(101) face of alpha-cristobalite SiO2 carrying 4.9 hydroxyls per square nanometre as single silanols, C atom (in C4H13MoN2; bonded to 3 H and N; 2.5 Å above the adsorbate-free surface's top heavy atom; one of 2 alike) of the adsorbed product of the step O-Mo(NMe2)3* → O-MoH(NMe2)2* + MeN=CH2 (earlier: Mo(NMe2)4 binds at O-H and loses NMe2 as HNMe2), coverage 0.61 per nm²; PBEsol ΔSCF on r2SCAN+rVV10 geometries (remark: its lab check passed, but had no case like this; not fully relaxed in its magnetic state; the product may have lower forms); C 1s core-electron binding energy (CEBE) from the adsorbate-free substrate's vacuum level on a scale anchored to one measured line 291.50 eV
hydroxylated (0001) surface of α-Al2O3 with a bridging OH density of 15.3 nm⁻², C atom (in C3H9Si; bonded to 3 H and Si; one of 3 alike) of the adsorbed product of the step O-H* + SiMe3Cl → O-SiMe3* + HCl, coverage 0.73 per nm²; HSE06 ΔSCF on r2SCAN+rVV10 geometries (remark: its lab check passed, but had no case like this; the product may have lower forms); C 1s core-electron binding energy (CEBE) from the adsorbate-free substrate's vacuum level on a scale anchored to one measured line 288.37 eV
bare monoclinic HfO2(001), C atom (in C2H5S; bonded to 2 H, C and S) of reacted EtSH (split into C2H5S (on Hf) and H (on O)), coverage 0.95 per nm²; PBEsol ΔSCF on r2SCAN+rVV10 geometries (remark: its lab check passed, but had no case like this; the surface is metastable, as it has a lower form; other products may be lower); C 1s core-electron binding energy (CEBE) from the adsorbate-free substrate's vacuum level on a scale anchored to one measured line 290.41 eV
pristine C54 TiSi2(001), C atom (bonded to 2 C and N; one of 2 alike) of intact adsorbed benzotriazole, coverage 0.64 per nm²; r2SCAN ΔSCF on r2SCAN+rVV10 geometries (remark: its lab check passed, but had no case like this; the thin slab distorts; the surface is metastable, as it has a lower form); C 1s core-electron binding energy (CEBE) from EF on a scale anchored to one measured line 285.73 eV
bare (0001)-oriented ruthenium surface, C atom (in C8H10ORu; bonded to 2 H, C and Ru) of reacted RuCpEt(CO)2 (split into C8H10ORu (on Ru) and CO (on Ru)), coverage 0.99 per nm²; RPBE ΔSCF on r2SCAN+rVV10 geometries (remark: its lab check passed, but had no case like this; other products may be lower); C 1s core-electron binding energy (CEBE) from EF on a scale anchored to one measured line 283.37 eV
bare (111)-oriented iridium surface, C atom (in C2H5; bonded to 2 H and C, and to Ir of the surface; one of 2 alike) of the adsorbed product of the step ZnEt* → Zn* + Et* (earlier: ZnEt2 dissociates at its bond to Et), coverage 0.98 per nm²; PBEsol ΔSCF on r2SCAN+rVV10 geometries (remark: its lab check passed, but had no case like this; the product may have lower forms); C 1s core-electron binding energy (CEBE) from EF on a scale anchored to one measured line 283.09 eV
bare (110)-oriented tungsten surface, C atom (bonded to O and Ru, and to 3 W of the surface; one of 3 alike) of intact adsorbed tricarbonyl(2,3-dimethylbutadiene)ruthenium, coverage 0.88 per nm²; PBEsol ΔSCF on r2SCAN+rVV10 geometries (remark: its lab check passed, but had no case like this; at best metastable, as a reacted form is lower); C 1s core-electron binding energy (CEBE) from EF on a scale anchored to one measured line 285.01 eV
bare (110)-oriented molybdenum surface, C atom (in C5H13O2Si; bonded to 2 H, C and Si) of reacted Si(nPr)(OMe)3 (split into C5H13O2Si (on Mo) and CH3O (on Mo)), coverage 0.65 per nm²; RPBE ΔSCF on r2SCAN+rVV10 geometries (remark: its lab check passed, but had no case like this; other products may be lower); C 1s core-electron binding energy (CEBE) from EF on a scale anchored to one measured line 284.10 eV
a-Si3N4 surface at coverages of 4.3 nm⁻² for NH2 and 4.3 nm⁻² for NH, C atom (bonded to 2 H, N and C) of intact adsorbed BuNH2, coverage 0.86 per nm²; PBEsol ΔSCF on r2SCAN+rVV10 geometries (remark: its lab check passed, but had no case like this; one small patch, and a learned potential made the glass; the surface is metastable, as it has a lower form; a bond of the surface opens); C 1s core-electron binding energy (CEBE) from the adsorbate-free substrate's vacuum level on a scale anchored to one measured line 290.95 eV
gaseous bis(1-dimethylamino-2-methyl-2-propoxo)nickel (Ni(dmamp)2), C atom (bonded to 3 H and N; one of 4 alike), isolated molecule; PBEsol ΔSCF on r2SCAN+rVV10 geometries (remark: its lab check passed, but lacked some of these elements); C 1s XPS binding energy on the vacuum scale with single-line experimental calibration 290.99 eV; C 1s BE shift from C with 4 bonded H neighbors in CH4 vapor 0.15 eV
hydroxylated monoclinic ZrO2 (-111) facet with 4.5 μ-OH groups per nm², C atom (in C5H6OZr; bonded to H, 2 C and Zr; one of 5 alike) of the adsorbed product of the step (O)2Zr(C5H5)(NMe2)* + H2O → (O)2Zr(C5H5)(OH)* + HNMe2 (earlier: ZrCp(NMe2)3 binds at O-H and loses NMe2 as HNMe2, then the grafted group loses NMe2 as HNMe2 to another O-H), coverage 0.75 per nm²; HSE06 ΔSCF on r2SCAN+rVV10 geometries (remark: its lab check passed, but had no case like this; the product may have lower forms); C 1s core-electron binding energy (CEBE) from the adsorbate-free substrate's vacuum level on a scale anchored to one measured line 289.37 eV
gaseous triethylantimony (SbEt3), C atom (bonded to 3 H and C; one of 3 alike), isolated molecule; RPBE ΔSCF on r2SCAN+rVV10 geometries (remark: its lab check passed, but lacked some of these elements); C 1s XPS binding energy on the vacuum scale with single-line experimental calibration 290.33 eV; C 1s BE shift from C with 4 bonded H neighbors in CH4 vapor -0.51 eV